Task: estimate the HSE06 result for Ti5Cu3 (Im-3m).
Answer: N(E) within ~0.2 eV of EF 1.275 states/eV per atom

Task: estimate the r²SCAN result for MoP2 (C2/m) (on the lattice of NbP2).
Answer: lowest q = 0 optical phonon frequency ν_opt (minus sign if imaginary) 166.3 cm^-1